We ran r2SCAN on MgTiZn6 (P4/mmm) and found that its unscreened plasma energy of the conduction electrons is 5.52 eV, its minimum principal-axis bare plasma energy ħω_p,min is 5.33 eV, its lowest bulk plasmon energy is 13.21 eV, its total solar absorptance of an opaque surface is 36 %, its visible light transmission (VLT) through a 10 nm film is 16 % and its spectral width of the indefinite-permittivity range is 0.00 eV.
We ran r2SCAN+rVV10 shifted to the HSE06 gap on Na2CeAs2 (P-3m1) and found that its long-wavelength limit of the optical refractive index n∞ is 3.18, its optical dielectric constant is 10.1, its index of refraction at 589 nm is 3.89, its long-wavelength refractive-index anisotropy is 0.582, its optical anisotropy Δn (589 nm) is 0.683 and its direct absorption edge (α = 1 μm⁻¹) is 1.62 eV.
When Y2AgAl3 (Fmmm) is calculated with r2SCAN, the unscreened plasma energy of the conduction electrons is 3.78 eV, the minimum principal-axis bare plasma energy ħω_p,min is 3.56 eV, the lowest bulk plasmon energy is 13.39 eV, the LSPR quality factor −ε′/ε″ (λ = 633 nm) is 0.22, the total solar absorptance of an opaque surface is 45 % and the visible light transmission (VLT) through a 10 nm film is 39 %.
We ran r2SCAN on GdCu2Si2 (I4/mmm) and found that its ρλ figure of merit along the worst transport axis is 17.9 ×10⁻¹⁶ Ω m².
When Zr10GaSb6 (P-31m) is calculated with r2SCAN, the real relative permittivity (n² − k²) at 633 nm is 0.64 and the imaginary part of the dielectric function at 633 nm is 18.
When EuPd2P2 (I4/mmm) is calculated with r2SCAN, the occupation n_5d per Eu atom is 1.8, the occupation n_4f per Eu atom is 6.8, the centre of gravity of the occupied Eu 4f states with respect to the Fermi energy is -0.39 eV, the occupation n_4d per Pd atom is 9.2, the centre of gravity of the occupied Pd 4d states with respect to the Fermi energy is -3.56 eV and the occupation n_3p per P atom is 3.5.
We ran r2SCAN on TaW (Fd-3m) and found that its wavelength at the reflectance minimum is 390 nm and its dip reflectivity R_dip is 49 %.
When Cu7Ag (P-1) is calculated with r2SCAN, the R(450 nm) is 57 %, the R(550 nm) is 66 %, the R(633 nm) is 72 % and the R(650 nm) is 74 %.
When SrMgPt2Zn (I-4m2) is calculated with r2SCAN, the unscreened plasma energy of the conduction electrons is 4.86 eV, the minimum principal-axis bare plasma energy ħω_p,min is 4.40 eV, the lowest bulk plasmon energy is 6.69 eV, the total solar absorptance of an opaque surface is 42 %, the visible light transmission (VLT) through a 10 nm film is 27 % and the spectral width of the indefinite-permittivity range is 0.00 eV.
We ran r2SCAN on Ba3WN4 (Pbca) and found that its calculated band gap is 2.26 eV.
We ran r2SCAN on La3Zn3Al2 (Cmcm) and found that its R(450 nm) is 60 %, its R(550 nm) is 60 %, its R(633 nm) is 60 % and its R(650 nm) is 59 %.
We ran r2SCAN on Ba4LaTa3O12 (Im-3m) and found that its average QTAIM atomic volume of Ba is 22.9 Å³, its average QTAIM atomic volume of La is 16.4 Å³, its average QTAIM atomic volume of Ta is 9.9 Å³ and its average QTAIM atomic volume of O is 13.6 Å³.
When Mn2HfSnO6 (R3) is calculated with r2SCAN+U, the electric field gradient Vzz at Hf is 3.51 ×10²¹ V/m², the η of the EFG at Hf is 0.00, the modulus of the hafnium nuclear quadrupole coupling e²Qq/h is 286 MHz, the highest NQR transition frequency for Hf is 61.3 MHz, the electric field gradient Vzz at Sn is 1.35 ×10²¹ V/m² and the η of the EFG at Sn is 0.00.
When Mg13Ir (C2/m) is calculated with r2SCAN, the L* (CIELAB colour) is 91, the a* is 0.00, the b* (CIELAB color) is 0.00 and the C*ab is 0.00.
We ran r2SCAN on Ta2CrB2 (P4/mbm) (remark: metallic, and in good metals electrons carry most of the heat) and found that its κel at 300 K from the Wiedemann–Franz relation is 21 W/m·K, its B/G ratio is 1.32, its longitudinal sound velocity is 6.80 km s⁻¹, its vt is 4.17 km s⁻¹, its Debye velocity is 4.61 km s⁻¹, its θ_Debye is 611 K and its minimum lattice thermal conductivity is 1.7 W/m·K.
When MnAs3O9 (C2221) is calculated with HSE06, the calculated band gap is 2.10 eV.